{"compound": "orthorhombic TiSi2 (titanium disilicide)", "space_group": "Cmcm", "system": "Sb dissolved, chemical potentials bounded by the elemental phases or spontaneous vacancy formation, competing compounds not considered", "method": "optB86b-vdW on r2SCAN geometries", "remark": "the same calculation in r2SCAN missed its lab check", "equilibrium activation energy Q for diffusion via Si vacancies in the Ti-rich limit, measured from its lowest-energy site [eV]": 0.33, "activation energy for Si-vacancy-mediated diffusion at equilibrium under Si-rich conditions, referenced to the most stable site [eV]": 1.18}